{"formula": "hexagonal RhZn3", "sg": "P63/mmc", "xc": "r²SCAN", "reflectance (450 nm) [%]": 47, "reflectance (550 nm) [%]": 57, "reflectance (633 nm) [%]": 57, "reflectance (650 nm) [%]": 58}
{"formula": "trigonal SrCaAu2Ge2", "sg": "P-3m1", "xc": "r²SCAN", "nearest neighbours (Au–Ge) [Å]": 2.55, "nearest neighbours (Ca–Au) [Å]": 3.21, "nearest neighbours (Sr–Ge) [Å]": 3.38}
{"formula": "rhombohedral InAl3(BO3)4", "sg": "R32", "xc": "r²SCAN", "mean Bader basin volume (In) [Å³]": 12.1, "mean Bader basin volume (Al) [Å³]": 3.2, "mean Bader basin volume (B) [Å³]": 1.4, "mean Bader basin volume (O) [Å³]": 12.4}
{"formula": "triclinic TeSe", "sg": "P1", "xc": "r2SCAN+rVV10", "hole mass (at 31° from the normal to the ab plane) [m_e]": 0.18, "hole mass (at 33° from the normal to the ac plane) [m_e]": 0.37, "hole mass (at 32° from a) [m_e]": 0.48}
{"formula": "tetragonal KPtPS4", "sg": "I4/mcm", "xc": "r2SCAN+rVV10", "field gradient Vzz (K) [×10²¹ V/m²]": 1.06, "field gradient's asymmetry (K)": 0.00, "quadrupole coupling size (K) [MHz]": 1.55, "highest NQR line (K) [MHz]": 0.774, "field gradient Vzz (P) [×10²¹ V/m²]": -2.00, "field gradient's asymmetry (P)": 0.00}
{"formula": "trigonal Cs3Be2PaO6", "sg": "P-3m1", "xc": "r²SCAN", "electron density of states mass [m_e]": 1.3, "effective density of conduction states at 300 K [per cm³]": 3.8e+19, "distance to the next conduction band [eV]": 0.37, "hole mass [m_e]": 3.9, "hole density of states mass [m_e]": 5.5, "effective density of valence states at 300 K [per cm³]": 3.2e+20}
{"formula": "hexagonal YbNi2Ge", "sg": "P63/mmc", "xc": "r²SCAN", "permittivity at 633 nm (ε1)": -5.6, "permittivity at 633 nm (ε2)": 9.2}
{"formula": "tetragonal PuBrF", "sg": "P4/nmm", "xc": "r2SCAN+U", "sizes of spin moments (with spin-orbit coupling, Pu) [μB]": 5.10}